{"formula": "silicon", "case": "interstitial Ta atom, charge 0, spin 1/2, about C3v symmetry, nucleus: Si with 4 Si at 2.36 Å, 5.93 Å from the atom with the most spin, mean of 3 alike", "xc": "DD-PBE0 on HSE06 geometries", "remark": "sensitive to the k-mesh", "spin-up minus spin-down electron count in the atom's Voronoi cell [electrons]": 0.006}
{"formula": "4H-silicon carbide", "sg": "P6₃mc, No. 186", "case": "interstitial Fe atom, 4H polytype, charge -1, spin 1/2, about C1 symmetry, nucleus: Si with 4 C at 1.78 to 1.90 Å, 3.8 Å from the atom with the most spin", "xc": "r2SCAN on HSE06 geometries", "spin-up minus spin-down electron count in the atom's Voronoi cell [electrons]": 0.003}
{"formula": "monoclinic hafnium oxide", "case": "interstitial N atom, charge +2, spin 1/2, about C1 symmetry, nucleus: Hf with 7 O at 2.02 to 2.24 Å and 1 N at 2.59 Å, 2.59 Å from the atom with the most spin", "xc": "r2SCAN on HSE06 geometries", "spin-up minus spin-down electron count in the atom's Voronoi cell [electrons]": 0.001}
{"formula": "β-Si3N4", "sg": "P63/m", "case": "Si on N's site next to interstitial H, charge +1, spin 1/2, on the N site with 3 Si at a mean 1.74 Å, about Cs symmetry, nucleus: Si with 4 N at 1.68 to 1.97 Å and 1 Si at 2.36 Å, 2.36 Å from the atom with the most spin", "xc": "PBEsol on HSE06 geometries", "remark": "this charge is never the stable one", "spin-up minus spin-down electron count in the atom's Voronoi cell [electrons]": 0.118}
{"formula": "alpha-quartz silica", "case": "vacancy-Li pair (v_Si–Liᵢ), charge -2, spin 1/2, about C1 symmetry, nucleus: Si with 4 O at 1.60 to 1.64 Å, 1.6 Å from the atom with the most spin", "xc": "PBEsol on HSE06 geometries", "remark": "HSE06, which gave the structure, may spread the hole too far", "spin-up minus spin-down electron count in the atom's Voronoi cell [electrons]": 0.006}